DFT results

optPBE-vdW gives K4Pd2SO5 [Cm] a formation energy of -1.00 eV atom⁻¹.
rVV10 gives TiZrTaS$_{6}$ [P3m1] a formation energy of -1.40 eV atom⁻¹.
DFT (LDA) predicts that MgZn2STeSe [C2] has a formation energy of -0.75 eV atom⁻¹.
AM05 predicts that Nb$_{2}$GaSb$_{3}$ [P-4m2] (remark: doubtful: it includes the strain energy of another functional's geometry) has a formation energy of -0.32 eV atom⁻¹.